PBEsol run on Ru self-diffusion along the coincidence interface of Ru(0001) with N-terminated TiN(111), matched at 16:13 surface cells, rotated by 13.9°, TiN strained by 0.3% and 0.3% (remark: the same calculation in r2SCAN missed its lab check; an idealized interface) finished: energy of formation of a Ru vacancy = 1.05 eV, energy required to form a Ru self-interstitial = 4.70 eV